Crystal; Space group; System; Method; Remark; Result
tetragonal Cu2MnGaSe4; I-4, No. 82; +1% uniaxial deformation along [001]; PBEsol; -; "density of states within about 0.2 eV of the Fermi energy 0.311 states/eV per atom; near-E_F spin polarization 99.89 %; maximum local spin moment 3.819 Bohr magnetons; strain energy per atom 0.222 meV per atom; longitudinal stress in uniaxial tension (+) or compression (−) 0.381 GPa"
trigonal Co2NCl; P3m1, No. 156; -; r2SCAN; -; "density of states within about 0.2 eV of the Fermi energy 0.639 states/eV per atom; mean Fermi velocity ⟨v_F⟩ 2.547 10⁵ m/s; near-E_F spin polarization 5.22 %; maximum local spin moment 1.917 Bohr magnetons"
monoclinic MoPtSe4; P2/m, No. 10; -; PBEsol; not the ground state; "density of states within about 0.2 eV of the Fermi energy 0.628 states/eV per atom; maximum local spin moment 0.000 Bohr magnetons"
VSnS4; -; 2D sheet, uniaxial strain ε_yy = +1%, y in-plane and ⊥ shortest lattice vector; PBE; -; "density of states within about 0.2 eV of the Fermi energy 0.429 states/eV per atom; near-E_F spin polarization 61.11 %; maximum local spin moment 0.731 Bohr magnetons"